Formula	Case	Method	Remark	Result
clean Cu(111)	ordered monolayer of the phosphonic acid C8H19O3P (R-PO(OH)2 → RPO3H* + ½ H2, R = octyl), molecules packed at 5.21 per nm², 2 to a cell	BEEF-vdW on rev-vdW-DF2 geometries	not checked against measurements	SAM formation energy per molecule vs the unfunctionalized surface and gas-phase precursor (negative if exothermic) -1.19 eV; work function of the bare surface 4.99 eV
bare α-Al2O3(0001) slab	ordered monolayer of the sulfonic acid C6H6O3S (R-SO3H → RSO3* + H*, R = phenyl, H* on a surface anion), molecules packed at 2.56 per nm², 1 to a cell	rev-vdW-DF2	not checked against measurements	SAM formation energy per molecule vs the unfunctionalized surface and gas-phase precursor (negative if exothermic) -3.20 eV; area-normalised energy of reaction between the uncoated substrate and the vapour (negative when exothermic) -8.2 eV/nm²
bare monoclinic HfO2(001)	ordered monolayer of the carboxylic acid C3H6O2 (R-COOH → RCOO* + H*, R = ethyl, H* on a surface anion), 3.79 molecules per nm², 1 per cell	BEEF-vdW on rev-vdW-DF2 geometries	not checked against measurements; includes a rearrangement of the surface	SAM formation energy per molecule vs the unfunctionalized surface and gas-phase precursor (negative if exothermic) -1.78 eV